Calculated properties

rev-vdW-DF2//r²SCAN+rVV10 gives Mn(MeCp)(CO)3 adsorbed on hydroxylated α-Al2O3(0001), with 15.3 bridging OH per nm² (molecularly adsorbed at 0.73 per nm²) (remark: not checked against measurements) an adsorption energy (negative if bound) of -0.75 eV.
ωB97M-V//r²SCAN+rVV10 gives NO adsorbed on amorphous InGaZnO4 with 6.9 OH per nm² (coverage 0.86 per nm², intact) (remark: not checked against measurements; one small patch, and a learned potential made the glass; the surface is metastable, as it has a lower form) an adsorption energy (negative if bound) of -0.30 eV.
CCSD(T)-corrected RPA+rSE//r²SCAN+rVV10 predicts that MeOH adsorbed on Si(111), with one H on each top Si atom (coverage 0.87 per nm², intact) (remark: not checked against measurements) has an adsorption energy (negative if bound) of -0.17 eV.
RPBE-D3//r²SCAN+rVV10 predicts that HO2 adsorbed on α-cristobalite SiO2(101) with 4.9 single silanols per nm² (coverage 0.61 per nm², intact) (remark: the same calculation in r2SCAN+rVV10 missed its lab check) has an adsorption energy (negative if bound) of -0.59 eV.
HSE06-D3//r²SCAN+rVV10 gives NH adsorbed on bare Ge(100), with buckled dimers (p(2×2)) (coverage 0.78 per nm², intact) (remark: the same calculation in r2SCAN+rVV10 missed its lab check; at best metastable, as a reacted form is lower in r2SCAN+rVV10) an adsorption energy (negative if bound) of -3.63 eV.
r²SCAN+rVV10//rev-vdW-DF2 predicts that AlI3 adsorbed on Al/Rh-terminated RhAl(110) precovered with 2.8 Me-amd per nm² (1.77 nm² cell, Me-amd: N,N'-dimethylacetamidinate) (remark: the same calculation in rev-vdW-DF2 missed its lab check on clean surfaces; it may split as it lands) has an adsorption energy E_ads (negative = bound) of -3.00 eV.
r²SCAN+rVV10 predicts that SiMe3(NHSiMe3) adsorbed on hydroxylated wurtzite ZnO(10-10), with 3.0 terminal OH, 3.0 bridging OH and 3.0 H2O per nm² (molecularly adsorbed at 0.75 per nm²) (remark: not checked against measurements) has an adsorption energy (negative if bound) of -0.97 eV.
HSE06-D3//r²SCAN+rVV10 predicts that atomic F adsorbed on GaN(0001), with H on three in four of the top Ga atoms (coverage of 0.95 × 10¹⁴ cm⁻²) (remark: not checked against measurements; the program warned about an electronic state; a self-trapped state could be lower; the gap nearly closes, so it's sensitive to the cell and method; the slab has an unscreened polarization field; at best metastable, as a reacted form is lower in r2SCAN+rVV10) has an adsorption energy (negative if bound) of -2.21 eV and a binding energy relative to ½ F₂ (negative = more stable than ½ F₂) of -1.43 eV.
r²SCAN+rVV10 predicts that SiPh(OMe)3 adsorbed on amorphous Si3N4 with 4.3 NH2 and 4.3 NH per nm² (molecularly adsorbed at 0.43 per nm²) (remark: not checked against measurements; one small patch, and a learned potential made the glass; the surface is metastable, as it has a lower form) has an adsorption energy (negative if bound) of -1.05 eV.
r²SCAN+rVV10 predicts that NH₃ adsorbed on the hydroxylated bixbyite In₂O₃ (111) surface (3.4 bridging OH nm⁻²) (molecularly adsorbed at 0.56 per nm²) (remark: not checked against measurements) has an adsorption energy (negative if bound) of -1.12 eV.
vdW-DF2 predicts that SiH(NMe2)3 adsorbed on bare Ir(111) (molecularly adsorbed at 0.98 per nm²) (remark: the same calculation in r2SCAN+rVV10 missed its lab check; at best metastable, as a reacted form is lower in r2SCAN+rVV10) has an adsorption energy (negative if bound) of -1.15 eV.
RPBE-D3//r²SCAN+rVV10 predicts that HfCl₄ on chlorinated rutile TiO₂(110) (2.6 terminal Cl and 2.6 bridging Cl per nm²) (molecularly adsorbed at 0.87 per nm²) (remark: not checked against measurements; depends on the slab's thickness) has an adsorption energy (negative if bound) of -0.55 eV.
r²SCAN+rVV10//rev-vdW-DF2 gives O2 adsorbed on Rh(111) precovered with 3.0 CH2CHCH2 per nm² (1.01 nm² cell) (remark: the same calculation in rev-vdW-DF2 missed its lab check on clean surfaces; the slab's lower magnetic state isn't used) an adsorption energy E_ads (negative = bound) of -1.89 eV.
rev-vdW-DF2//r²SCAN+rVV10 gives N₂/H/Si₀.₅Ge₀.₅(100)-(2×1) with 1 ML H, i.e. one H per surface dimer atom (molecularly adsorbed at 0.82 per nm²) (remark: not checked against measurements; one random arrangement of the alloy) an adsorption energy (negative if bound) of -0.11 eV.
RPBE-D3//r²SCAN+rVV10 gives adsorption structure of H₂S on bare, non-hydroxylated m-HfO₂(001) (molecularly adsorbed at 0.95 per nm²) (remark: not checked against measurements; the surface is metastable, as it has a lower form; at best metastable, as a reacted form is lower in r2SCAN+rVV10) an adsorption energy (negative if bound) of -0.79 eV.
rev-vdW-DF2 gives AlClF2 adsorbed on Al-terminated Al3Ta(110) (remark: this method missed its lab check) an adsorption energy E_ads (negative = bound) of -2.43 eV and a formation energy ΔEf with respect to solid aluminum and gaseous HCl, HF and H₂ of -5.92 eV.
rev-vdW-DF2 predicts that octafluorocyclobutane adsorbed on bare NiAl(110) (molecularly adsorbed at 1.08 per nm²) (remark: the same calculation in r2SCAN+rVV10 missed its lab check) has an adsorption energy (negative if bound) of -0.26 eV.
r²SCAN+rVV10 gives trimethylsilyl chloride on clean Ru(0001) (molecularly adsorbed at 0.99 per nm²) (remark: this method missed its lab check; at best metastable, as a reacted form is lower in r2SCAN+rVV10) an adsorption energy (negative if bound) of -0.87 eV.
rev-vdW-DF2 gives GaEt3 adsorbed on bare RuAl(110) (molecularly adsorbed at 1.00 per nm²) (remark: the same calculation in r2SCAN+rVV10 missed its lab check; partly dissociated, with a bond stretched by over 18%; at best metastable, as a reacted form is lower in r2SCAN+rVV10) an adsorption energy (negative if bound) of -2.08 eV.
r²SCAN+rVV10 gives Hf(OiPr)4 adsorbed on bare W(110) (molecularly adsorbed at 0.67 per nm²) (remark: this method missed its lab check; counts from the monomer, though the vapour can be largely dimers) an adsorption energy (negative if bound) of -3.99 eV.
rev-vdW-DF2 gives SiMe4 adsorbed on TiN(111), with a full layer of NH in the places of the next N (coverage 1.08 per nm², intact) (remark: not checked against measurements; an idealized termination) an adsorption energy (negative if bound) of -0.40 eV.
RPA@PBEsol//r²SCAN+rVV10 gives AlCl3 adsorbed on a free monolayer of WS2 (coverage 0.72 per nm², intact) (remark: not checked against measurements; counts from the monomer, though the vapour can be largely dimers) an adsorption energy (negative if bound) of -0.57 eV.
rev-vdW-DF2//r²SCAN+rVV10 predicts that ZrCp(NMe2)3 adsorbed on 4H-SiC(0001), with one H on each top Si atom (molecularly adsorbed at 1.02 per nm²) (remark: not checked against measurements) has an adsorption energy (negative if bound) of -0.59 eV.
optB88-vdW//rev-vdW-DF2 predicts that NO on the Co/Si-terminated CoSi(100) surface at an initial Si adatom coverage of 15.4 nm⁻² (simulation cell of 1.17 nm² in the surface plane) (remark: the same calculation in rev-vdW-DF2 missed its lab check on clean surfaces; the surface itself rearranges) has an adsorption energy E_ads (negative = bound) of -2.89 eV and a change in E_ads with respect to the pristine surface (positive = less strongly bound) of -0.42 eV.